| compound | symmetry | theory | 5f-projected electron count per Th site in the occupied bands | occupied Th 5f band centre relative to E$_{F}$ [eV] | 2p-projected electron count per N site in the occupied bands | occupied N 2p band centre relative to E$_{F}$ [eV] |
|---|---|---|---|---|---|---|
| CeTh$_{3}$N$_{4}$ | Cmmm, orthorhombic | r²SCAN | 0.6 | -2.48 | 3.9 | -3.46 |